Simulation summary

At the r2SCAN level, Pt$_5$Pd$_4$Ge$_4$ [I4/m] shows an E$_{form}$ of -0.36 eV per atom.
According to r2SCAN, Sn$_2$ScLa$_2$ [P4/mbm] has a Sc-site μ$_{spin}$ magnitude (incl. SOC) of 0.21 Bohr magnetons and a total spin moment M$_{spin}$ with spin–orbit coupling (SOC) of 0.63 μB per formula unit.
At the r2SCAN level, TaNb3In [C2/m] shows an average Bader volume of Ta of 18.8 Å³, an average Bader volume of Nb of 17.9 Å³ and an average Bader volume of In of 21.1 Å³.
At the r²SCAN+rVV10 shifted to the HSE06 gap level, Ag$_2$GeTe$_2$Se [Cmc2$_1$] shows a refractive index n (λ → ∞) of 3.43, an electronic dielectric constant of 11.8, a n at 589 nm of 3.21, a zero-frequency electronic birefringence Δn(0) of 0.242, an optical birefringence at 589 nm of 0.674 and a direct absorption edge (α = 1 μm⁻¹) of 0.79 eV.
At the r2SCAN level, HfSc$_3$K$_3$S$_8$ [R-3m] shows an effective mass of electrons of 0.81 mₑ.
According to r2SCAN, NaNpO$_5$P [C2/c] has an E$_{form}$ of -2.89 eV per atom.
At the r2SCAN level, BaZn2Ge2 [I4/mmm] shows a Ba-site V$_{zz}$ of 1.93 ×10²¹ V/m², an asymmetry parameter of the electric field gradient at Ba of 0.00, an abs(C$_Q$) for Ba of 11.0 MHz, a highest zero-field quadrupole resonance frequency of the Ba nuclei of 5.52 MHz, a Zn-site V$_{zz}$ of -2.28 ×10²¹ V/m² and an asymmetry parameter of the electric field gradient at Zn of 0.00.
At the r2SCAN level, Sn$_3$Sc$_2$La$_3$ [P6$_3$/mcm] shows a Fermi-level DOS projected onto La 5d orbitals (per eV per La atom) of 0.57, a Fermi-level DOS projected onto La 4f orbitals (per eV per La atom) of 0.047, a Fermi-level DOS projected onto Sc 3d orbitals (per eV per Sc atom) of 1.04, a Fermi-level DOS projected onto Sn 5s orbitals (per eV per Sn atom) of 0.005 and a Fermi-level DOS projected onto Sn 5p orbitals (per eV per Sn atom) of 0.089.
At the r2SCAN level, CrW$_4$Nb$_3$ [P4/mmm] shows a shear modulus G of 93.6 GPa, a modulus of elasticity of 250 GPa, a ν of 0.34, a crystal density of 13.8 g/cm^3, a bulk modulus under hydrostatic loading of 254 GPa and a universal elastic anisotropy (A$_U$) of 0.29.
According to r²SCAN+U, NiTi$_2$P$_3$O$_{12}$ [R-3c] has a saturation magnetization of 0.16 T.
At the HSE06 level, WNd$_2$O$_6$ [C2/c] (remark: 4f levels left out) shows a calculated minimum direct band gap of 4.27 eV, a calculated energy gap including spin-orbit interaction of 4.10 eV and a calculated smallest direct gap including spin–orbit coupling (SOC) of 4.21 eV.
At the r2SCAN level, In$_5$NiY [P4/mmm] shows a CIELAB lightness L* of 84, an a* (CIELAB colour) of -2, a b* value of 0.00 and a chroma C* of 2.
According to r2SCAN, Ag4Ga [Fdd2] has an average Bader volume of Ag of 17.5 Å³ and an average Bader volume of Ga of 15.5 Å³.
According to r2SCAN, Ta6Co16Si7 [Fm-3m] has a shear modulus G of 141 GPa, a modulus of elasticity of 355 GPa, a ν of 0.26, a crystal density of 10.7 g/cm^3, a bulk modulus under hydrostatic loading of 244 GPa and a universal elastic anisotropy (A$_U$) of 0.00.
According to r2SCAN, CuTlF$_5$ [C2/c] has a VB1–VB2 splitting in the spin channel of the VBM of 0.01 eV.
According to r2SCAN, AlCu$_5$Si$_2$ [Pbam] has a width of the hyperbolic frequency range of 0.00 eV and an average interband ε₂ between 800 and 2500 nm of 46.
At the r²SCAN+U level, FeMg$_2$F$_6$ [P4$_2$/mnm] shows a conduction-band density-of-states effective mass of 42 mₑ, an effective density of states at the conduction band edge at 300 K of 6.7e+21 cm⁻³, an energy separation to the next conduction band of the same spin of 0.00 eV, an energy separation to the opposite-spin conduction band minimum of 0.07 eV, an effective hole mass for density of states calculations of 33 mₑ and an effective valence band density of states (300 K) of 4.8e+21 cm⁻³.
According to r²SCAN+rVV10, W$_3$Se$_4$S$_2$ [P-6m2] has an effective mass of holes in the a–b plane of 0.71 mₑ and an effective mass of holes in the c direction of 1.6 mₑ.
At the r2SCAN level, NdCd [Pm-3m] (remark: 4f moments left out) shows a logarithmic volume derivative of the magnetic moment of 0.41 and a bulk modulus under hydrostatic loading of 52.1 GPa.
At the r2SCAN level, Mg15Cu [P-6m2] shows a reflectance (λ = 450 nm) of 90 %, a reflectance (λ = 550 nm) of 91 %, a reflectance (λ = 633 nm) of 91 % and a reflectance (λ = 650 nm) of 91 %.
According to r²SCAN+rVV10, BiEuSr$_2$Na$_3$P$_2$ [Amm2] has an average Na Bader charge of 0.76 e, an average Sr Bader charge of 1.37 e, an average Eu Bader charge of 1.27 e, an average Bi Bader charge of -2.09 e and an average P Bader charge of -2.11 e.
According to r²SCAN+rVV10, ordered AgTe$_{0.5}$Se$_{0.5}$S [Cmc2$_1$] has a calculated smallest direct gap including spin–orbit coupling (SOC) of 1.49 eV.
At the r2SCAN level, ZnIr$_3$Ti$_2$ [P4/mmm] shows a Fermi-level DOS projected onto Ti 3d orbitals (per eV per Ti atom) of 0.97, a Fermi-level DOS projected onto Ir 5d orbitals (per eV per Ir atom) of 0.40 and a Fermi-level DOS projected onto Zn 3d orbitals (per eV per Zn atom) of 0.008.
At the r2SCAN level, Ga$_2$CuPtCa [I-4m2] shows an interband ε$_2$ at 0.5 eV of 86, an interband ε$_2$ at 0.75 eV of 50, an interband ε$_2$ at 1 eV of 30, an interband ε$_2$ at 1.25 eV of 20, an interband ε$_2$ at 1.5 eV of 14 and an interband ε$_2$ at 2 eV of 7.9.
According to r2SCAN, Zn$_6$AuNi$_5$ [Cmmm] has a minimum nickel–zinc bond distance d$_{min}$ of 2.47 angstrom and a minimum gold–zinc bond distance d$_{min}$ of 2.63 angstrom.
According to r²SCAN+U, Co$_2$NiLiF$_8$ [Cmmm] has a Li-site V$_{zz}$ of -0.04 ×10²¹ V/m², a Ni-site V$_{zz}$ of 0.47 ×10²¹ V/m², an asymmetry parameter of the electric field gradient at Ni of 0.20, an abs(C$_Q$) for Ni of 1.84 MHz, a highest zero-field quadrupole resonance frequency of the Ni nuclei of 0.927 MHz and a Co-site V$_{zz}$ of 11.5 ×10²¹ V/m².
At the r2SCAN level, Y$_3$CSb [P4/mbm] shows an interband ε$_2$ at 0.5 eV of 18, an interband ε$_2$ at 0.75 eV of 17, an interband ε$_2$ at 1 eV of 29, an interband ε$_2$ at 1.25 eV of 21, an interband ε$_2$ at 1.5 eV of 15 and an interband ε$_2$ at 2 eV of 8.8.
At the r2SCAN level, Al$_{12}$Mg$_{16}$Sc [I-43m] shows a Fermi-level DOS projected onto Sc 3d orbitals (per eV per Sc atom) of 0.83 and a Fermi-level DOS projected onto Al 3p orbitals (per eV per Al atom) of 0.31.
At the r²SCAN+U level, MnTa$_2$P$_6$O$_{21}$ [P2$_1$/c] shows an energy separation between the spin-up and spin-down valence band maxima of 2.26 eV and an energy of the other spin channel's band edge above the conduction band minimum of 0.03 eV.
According to r2SCAN, Pb$_2$TlBrF$_4$ [P4/mmm] has a splitting of the top two valence bands of 0.25 eV.
According to r²SCAN+U, Ta$_3$MoP$_6$O$_{24}$ [R3] has a saturation magnetization of 0.072 T.
At the r²SCAN+rVV10 shifted to the HSE06 gap level, C$_6$H$_7$N$_3$O [C2/c] shows a n$_b$(589 nm) of 1.61, an index of refraction at 589 nm for light polarized 4° from the c-axis of 1.87 and a refractive index at 589 nm nearly normal to the bc plane of 1.99.